First-principles data

Q: What does optB88-vdW//rev-vdW-DF2 give for the bond scission of adsorbed CH2C(O)O that gives CHC(O)O* and H* on iridium (211) (remark: not checked against measurements)?
A: The reaction energy for separately adsorbed reactants and products is -0.01 eV.

Task: estimate the HSE06 on r2SCAN geometries result for a Ga atom (bonded to 4 O at 1.81 to 1.91 Å) in amorphous Ga-Zn mixed oxide with a molar Ga-to-Zn ratio of 1:1 (defect-free, quenched sample 1) (remark: such values missed their lab check; a learned potential made the glass).
Answer: NQCC C_Q for Ga-71 20.8 MHz

Q: What does r2SCAN give for an O atom (bonded to 3 In and 1 Ga; 3.14 Å from the defect) at interstitial H (charge +1; as a hydroxyl; nearest metals In at 2.5 Å, In at 2.7 Å, In at 2.7 Å, In at 2.9 Å and Ga at 2.9 Å) in amorphous 3:2:1 indium-gallium-zinc oxide (remark: not checked against measurements; a learned potential made the glass; without the cell's charged background, about 0.2 eV higher per unit of positive charge; with the core hole its sign may differ)?
A: The O 1s binding energy shift without final-state effects, relative to the O average in the defect-free film is -0.28 eV and the ΔE_B(O 1s, initial state) with respect to the same site in the defect-free cell is 0.02 eV.

Task: estimate the rev-vdW-DF2 result for SiH2OC(CF3)(CHC(CF3)(O)) adsorbed on Rh(211) (remark: this method missed its lab check; some starts fell apart, so it may be short-lived).
Answer: E_f vs. H2O(g), CH4(g), SiH4(g), HF(g) and H2(g) 6.18 eV

Task: estimate the r2SCAN+rVV10 result for the reaction Si-H* + SiMe3(NMe2) → Si-SiMe3* + HNMe2 (SiMe3(NMe2) = (dimethylamino)trimethylsilane) on H-terminated 4H-SiC(0001) (one H per surface Si atom) (0.98 nm² cell) (remark: on the hexagonally stacked one of this polytype's two terraces).
Answer: atoms-in-molecules (AIM) charge of the reacting H atom at the transition state 0.38 e and atoms-in-molecules (AIM) charge of the reacting N atom at the transition state -1.13 e

Task: estimate the r2SCAN+rVV10//rev-vdW-DF2 result for the TaCl5* + H* -> TaCl4* + HCl* step on the Al-terminated Al3Ta(110) slab (remark: this method puts whole depositions too far uphill; the program warned about an electronic state).
Answer: reaction energy for separately adsorbed reactants and products 0.46 eV

Q: What does vdW-DF2 give for HfCp(NMe2)3 adsorbed on TiN(111), with a full layer of O in the places of the next N, and H on one O in three (coverage 0.62 per nm², intact) (remark: not checked against measurements; an idealized termination; at best metastable, as a reacted form is lower in r2SCAN+rVV10)?
A: The adsorption energy (negative if bound) is -1.05 eV.

Q: What does PBEsol on HSE06 geometries give for an O vacancy (charge 0; 1.3 Å into the amorphous Si4O5N2 from the interface; nearest its centre are Si at 1.4 Å, Si at 1.5 Å and N at 2.5 Å) in a stack of Si4O5N2/Si(001) (remark: atoms' shifts narrowly missed their lab check; one small model of the interface)?
A: The defect-induced Si 2p BE shift in the initial-state approximation (one atom, 2.9 Å from the defect center) is 0.12 eV, the defect-induced Si 2p BE shift in the initial-state approximation (one atom, 3.1 Å from the defect center) is -0.02 eV, the mean initial-state O 1s core-electron binding energy shift (ΔCEBE) induced by the defect on 2 atoms lying 3.2 Å from its centre is 0.03 eV, the defect-induced N 1s BE shift in the initial-state approximation (one atom, 3.2 Å from the defect center) is 0.03 eV, the defect-induced Si 2p BE shift in the initial-state approximation (one atom, 3.2 Å from the defect center) is 0.01 eV and the defect-induced Si 2p BE shift in the initial-state approximation (one atom, 3.4 Å from the defect center) is -0.10 eV.

Q: What does r2SCAN+rVV10 give for B substituting for N in free-standing single-layer h-BN (remark: the conduction band edge is a weakly bound state; such values missed their lab check)?
A: The donor ionization energy (+/0) is 5.64 eV and the (0/-) charge transition level below the CBM is 2.09 eV.

Q: What does transition-state theory on HSE06-D3(BJ)//r2SCAN+rVV10 give for bis(ethylcyclopentadienyl)ruthenium adsorbed on a full inhibitor layer of methanesulfonic acid (bound by MeSO3H + OH* → CH3SO3* + H2O; 0.7 per nm²) on methylated a-SiO2 (SiOCH model) with 2.8 Si-CH3 and 1.4 OH per nm² (1.45 nm² cell, gas at 10 Pa) (remark: not checked against measurements; one patch of a glass that a learned potential made; the slab may have a lower form; with estimated vibrations)?
A: The log10(equilibrium coverage) of the molecularly adsorbed species at 250 °C, as a fraction of sites and with reactions neglected is -7.8.

Task: estimate the r2SCAN on HSE06 geometries result for a phosphorus–gallium divacancy in GaP (charge -1, spin 1/2, about Cs symmetry, nucleus: Ga with 4 P at 2.36 to 2.38 Å, 3.73 Å from the atom with the most spin, mean of 2 alike) (remark: this charge is never the stable one).
Answer: N↑ − N↓ in the atom's Voronoi cell 0.008 electrons

Task: estimate the scalar-relativistic r2SCAN result for a free pair of neutral tungsten atoms (lowest electronic state found).
Answer: energy gap between the two lowest electronic configurations found at 1 Å 0.28 eV, energy gap between the two lowest electronic configurations found at 1.1 Å 0.31 eV, energy gap between the two lowest electronic configurations found at 1.2 Å 0.33 eV, energy gap between the two lowest electronic configurations found at 1.3 Å 0.37 eV, energy gap between the two lowest electronic configurations found at 1.4 Å 0.46 eV and energy gap between the two lowest electronic configurations found at 1.5 Å 0.62 eV

Q: What does transition-state theory on r2SCAN+rVV10 give for the reaction Si-N + H2S → Si-SH + H-N of one molecule with one Si-N bond in amorphous hydrogenated silicon carbonitride (a-SiCN:H) containing 39 at.% hydrogen (Si36N22C28H54 model) (at one 1.81 Å bond picked as typical, with the attacked Si bonded to 1 H, 1 N and 2 C, and the leaving N to 3 Si at angles of 109° and 123° to the bond) (remark: not checked against measurements; the glass is a bond-switching model; no tunnelling or back reaction)?
A: The log10(A/s⁻¹) at 25 °C (ZPE term included in A) is 12.2, the log10(k/s⁻¹) at 400 °C, with the molecule already next to the bond is 3.0, the log10(A/s⁻¹) at 400 °C (ZPE term included in A) is 11.6, the log10(k/s⁻¹) at 900 °C, with the molecule already next to the bond is 6.5 and the log10(A/s⁻¹) at 900 °C (ZPE term included in A) is 11.4.

Q: What does LAK give for interstitial O in a heterostructure of monoclinic HfO2(010) between Pt(111) electrodes (9.6 Å from the electrode's outer plane at interface 2, in the monoclinic HfO2, 9.4×10¹³ per cm²) (remark: one site in one model; includes a false magnetism of the electrode)?
A: The charge state at the electrode Fermi level is -2 e, the number of electrons transferred from the defect to the electrode (Bader) is -0.82 and the Bader partial charge of O is -1.35 e.

Q: What does r2SCAN give for NiAl (Pm-3m) (under a constant hydrostatic pressure of 4 GPa, in tension along [100], other stresses relaxed, stress and strain counted from the hydrostatic state)?
A: The lateral strain normal to both the tensile axis and [010] at 15% elongation is -5.6 %, the lateral strain normal to both the tensile axis and [010] at 17.5% elongation is -6.4 %, the lateral strain normal to both the tensile axis and [010] at 20% elongation is -7.2 %, the lateral strain normal to both the tensile axis and [010] at 22.5% elongation is -8.0 %, the lateral strain normal to both the tensile axis and [010] at 25% elongation is -8.6 % and the lateral strain normal to both the tensile axis and [010] at 27.5% elongation is -9.2 %.

Task: estimate the scalar-relativistic MP2 result for an isolated system of one neutral silicon atom and one neutral strontium atom (lowest electronic state found, relative to the separate atoms) (remark: not checked against measurements).
Answer: energy relative to the separated atoms at R = 0.6 Å 613.9 eV, energy relative to the separated atoms at R = 0.7 Å 373.7 eV, energy relative to the separated atoms at R = 0.8 Å 244.4 eV, energy relative to the separated atoms at R = 0.9 Å 167.2 eV, energy relative to the separated atoms at R = 1 Å 115.3 eV and energy relative to the separated atoms at R = 1.1 Å 77.92 eV

Q: What does HSE06 give for Mo on Hf's site in monoclinic HfO2 (P21/c) (charge -1, spin 3/2, about C1 symmetry, nucleus: Hf with 7 O at 2.03 to 2.24 Å, 3.35 Å from the atom with the most spin)?
A: The N↑ − N↓ in the atom's Voronoi cell is 0.007 electrons and the N_d↑ − N_d↓ in the atom's PAW sphere is 0.007 electrons.

Q: What does r2SCAN+rVV10 give for the reaction HF(g) → HF(surface, split or whole) on initially bare bixbyite Y2O3(111), after adsorbing 1.5 HF per nm² (1.94 nm² cell) (remark: not checked against measurements)?
A: The integral reaction energy at this coverage, averaged from zero coverage is -2.98 eV and the average reaction energy from 0.5 per nm² to this coverage is -2.93 eV.

Task: estimate the LAK + Boltzmann transport with a constant mean free path result for CaCu2Sn2 (C2/m) (r2SCAN structure, axes b < c < a) (remark: the same calculation in r2SCAN missed its lab check).
Answer: single-band carrier concentration at 295 K from the absolute value of the mean R_H 2.70 ×10²² cm⁻³ and Hall mobility at 295 K divided by the mean free path in nm 1.56 cm² V⁻¹ s⁻¹

Task: estimate the ωB97M-V//ωB97X-D3(BJ) result for gaseous BaMe2 (name: dimethylbarium).
Answer: cation energy change on optimisation from the neutral molecule's geometry -0.72 eV and change in anion energy upon geometry optimization from the neutral structure -0.05 eV

Task: estimate the harmonic transition-state theory on RPBE//rev-vdW-DF2 result for dissociation of adsorbed HCN into CH* and N* on Si-terminated C54 TiSi2(111).
Answer: log10 of the rate constant of the forward reaction in s⁻¹ at 200 °C 2.4, log10 of the rate constant of the forward reaction in s⁻¹ at 300 °C 4.4, log10 of the rate constant of the forward reaction in s⁻¹ at 400 °C 5.7, log10 k_b (s⁻¹ per site, unit coverages) at 300 °C -3.4 and log10 of the fraction of gas-phase collisions with the surface that lead to reaction at 300 °C -6.8

Task: estimate the r2SCAN result for C on O's site next to interstitial H in β-Ga2O3 (C2/m) (charge +3, at a 3-fold site of O, C1 but nearly Cs symmetry, atom: the defect's C, with 1 H, 2 O and 1 Ga as neighbours).
Answer: highest local vibrational mode (LVM) frequency with only this atom allowed to move 1101 cm^-1, ν̃_E (intermediate-stiffness axis, all other atoms fixed) 869 cm^-1 and Einstein wavenumber along the softest principal axis (all other atoms fixed) 697 cm^-1

Task: estimate the LC-ωPBE-D3(BJ)/SMD//B3LYP-D4 result for the aqueous reaction Si(OH)3(OB(OH)2) + H2O2 → B(OH)2(OOH) + Si(OH)4 (undissociated molecules at 1 mol/L in pure water, no explicit solvent) (remark: checked against only a few measurements).
Answer: free-energy change ΔG from reactants to products at 25 °C 7.6 kJ/mol

Q: What does rev-vdW-DF2 give for CH3C(O)CHCCH2/Mo(321) (remark: this method missed its lab check)?
A: The adsorption energy E_ads (negative = bound) is -4.66 eV and the formation energy taking CH4(g), H2O(g) and H2(g) as reference states is 2.61 eV.